Formula; Symmetry; Method; Remark; Magnetic moment per atom [μB per atom]; experiment
TiZn2In; P4/mmm; r2SCAN+rVV10; -; 0.00; -
triclinic Hg8Cd3CrTe12; #1; r2SCAN+rVV10; the magnetic order is undecided; 0.17; -
trigonal Sb4SiSe7; #164; HSE06+D3; -; 0.00; -
orthorhombic Cd3TeS2; #43; r2SCAN+rVV10; -; 0.00; -
tetragonal GdRuIn5; #123; r2SCAN+rVV10; -; 0.00; -
rhombohedral ordered Hg0.2Cd0.8S; #160; r2SCAN+rVV10; -; 0.00; -
tetragonal PbY2O2; #139; GGA-PBEsol; -; 0.00; -
tetragonal Ag3GeS4; #121; r2SCANh; -; 0.00; -
Ac2HgZn; Fm-3m; r²SCAN; the magnetic order is undecided; 0.04; -
hexagonal BaAu5; #191; r²SCAN; -; 0.00; -
Pt4Ge; Cmmm; r²SCAN; -; 0.00; -
tetragonal Na2Sm2Ti3O10; #139; r²SCAN; 4f moments left out; 0.00; -
cubic V6CrGa; #200; r²SCAN; -; 0.02; -
cubic AuBi2; #205; r²SCAN; -; 0.00; -
orthorhombic W2Mo; #69; r²SCAN; -; 0.00; -
B1 niobium carbide; -; r²SCAN; -; 0.00; -
monoclinic LuMg4Al3Cr4S16; #10; r²SCAN; -; 0.00; -
trigonal Zr3Te2S4; #156; r2SCAN+rVV10; -; 0.00; -
triclinic Y11PdF36; #1; r²SCAN; -; 0.00; -
BaZn3; Pmmn; r2SCAN+rVV10; -; 0.00; -
Sc4V23Ge24Sb; C2; r²SCAN; -; 0.00; -
monoclinic gallium(III) selenide; -; r²SCAN; -; 0.00; -
triclinic Ta8Nb3W2; #2; r²SCAN; -; 0.00; -
Li2BaMg3; P6/mmm; r2SCAN+rVV10; -; 0.11; -
CoMn2O4; I41/amd; r2SCAN+U+rVV10; the magnetic order is undecided; 0.00; CoMn2O4 (spinel): saturation moment per atom 0.014 μB (4 K)
rhombohedral Cu3ZrSe3; #148; r2SCAN+rVV10; the magnetic order is undecided; 0.14; -
orthorhombic Ag8Sn3RuTe4S8; #42; r2SCAN+rVV10; -; 0.00; -
orthorhombic CdZn4Te4S; #44; r2SCAN+rVV10; -; 0.00; -
orthorhombic BaInSb; #62; r2SCAN+rVV10; -; 0.00; -
trigonal sodium stannate trihydrate; #147; r2SCAN+rVV10; -; 0.00; -
tetragonal CaSnSe2; #141; r²SCAN; -; 0.00; -
CoTi2O5; Cmcm; r2SCAN+U; -; 0.00; -